Simulation summary

an extra K atom in hydrogenated amorphous carbon (a-C:H) with 36% H, charge 0, mean over cells; r2SCAN (remark: the glass is a bond-switching model; charge or spin leaves the guest in some cells); Bader charge of K at the migration saddle point: 0.81 e; total magnetisation at the diffusion saddle point: 1 μ_B; minimum K–neighbour separation at the saddle point of the migration path: 2.09 Å; strain energy of the amorphous host at the migration saddle point: 0.61 eV
hydroxylated α-Al2O3(0001), with 15.3 bridging OH per nm², Cl atom (bonded to Al; accepting 2 H bonds from O) of intact adsorbed AlCl, coverage 0.73 per nm²; r2SCAN ΔSCF on r2SCAN+rVV10 geometries (remark: its lab check passed, but had no case like this; partly dissociated, with a bond stretched by over 18%); Cl 2p3/2 XPS binding energy referred to the vacuum level of the surface before adsorption and calibrated to a single measured peak: 201.59 eV
gas-phase reaction SePhCl → SeCl + Ph; a collision-limit estimate on ωB97M(2)//PBE0-D3(BJ) (remark: not checked against measurements); upper limit of log10 k∞ (k∞ in s⁻¹) at 200 °C: -16.4; upper limit of log10 k∞ (k∞ in s⁻¹) at 300 °C: -10.4; upper limit of log10 k∞ (k∞ in s⁻¹) at 400 °C: -6.1
methylated a-SiO₂ representing SiOCH, with surface densities of 2.8 nm⁻² for Si-CH₃ and 1.4 nm⁻² for OH, reaction O-H* + SiH3(NiPr2) → O-SiH2(NiPr2)* + H2 (SiH3(NiPr2) = (diisopropylamino)silane), 1.45 nm² cell; r2SCAN+rVV10 (remark: one patch of a glass that a learned potential made; the slab may have a lower form); H-H separation at the saddle point (bond formed in the reaction): 1.17 Å; dTS(Si–O) of the bond formed in the reaction: 1.93 Å; O–H separation at the saddle point for the bond that breaks: 1.10 Å; Si–H separation at the saddle point for the bond that breaks: 1.68 Å; lower bound for the imaginary normal-mode frequency of the first-order saddle point: 964 cm⁻¹
the aqueous equilibrium [Hf(O2)(OH)4(H2O)]²⁻ + H2O2 ⇌ [Hf(HO2)(O2)(OH)3(H2O)]²⁻ + H2O, ligand, in any protonation state: peroxide; ωB97M-V/C-PCM//B3LYP-D4 with no outer waters (remark: not checked against measurements, and ωB97M-V/SMD's mean absolute error on binding constants is 8.1 log units); log_10 K (25 °C): 4.3
reaction of the OH⁻ anion with Ge(OH)₂F–SiH₃ (model compound for SiGe) that cleaves the Ge–Si linkage in water, 3 further explicit waters, etchant at 1 mol/L, associative path; ωB97M-V/C-PCM//B3LYP-D4 (remark: this method missed its lab check); Gibbs energy change ΔG for forming the prereaction complex from the separated reactants at 25 °C: -9.4 kJ mol⁻¹; G_rel of the Ge–O bond-forming, H-transfer transition state TS1 (25 °C, zero at separated reactants): 3.2 kJ mol⁻¹; Gibbs free energy of the intermediate (adduct) relative to the separated reactants at 25 °C: -33.8 kJ mol⁻¹; G(TS2) − G(separated reactants) for Ge–Si bond breaking with H transfer at 25 °C: 76.2 kJ mol⁻¹; ΔGPC relative to isolated reactants (T = 25 °C): -68.3 kJ mol⁻¹
pair of neutral Li and I atoms in vacuum, lowest electronic state found, classical scattering by the repulsive part of the potential, by centre-of-mass energy; scalar-relativistic ωB97M-V (remark: not checked against measurements); σm at 100 eV: 2.35 Å²; σm at 300 eV: 1.23 Å²; σm at 1000 eV: 0.512 Å²; σm at 3000 eV: 0.203 Å²
reaction of SiHCl₃ with Si₂H₆ to form SiH₃SiCl₃ and SiH₄ in the gas phase; transition-state theory with Eckart tunneling on CCSD(T)//ωB97X-D3(BJ) (remark: not checked against measurements); log10 of the high-pressure-limit rate constant (cm³ molecule⁻¹ s⁻¹) at 100 °C: -53.1; log10 of the high-pressure-limit rate constant (cm³ molecule⁻¹ s⁻¹) at 200 °C: -45.0; log10 of the high-pressure-limit rate constant (cm³ molecule⁻¹ s⁻¹) at 300 °C: -39.7; log10 of the high-pressure-limit rate constant (cm³ molecule⁻¹ s⁻¹) at 400 °C: -35.9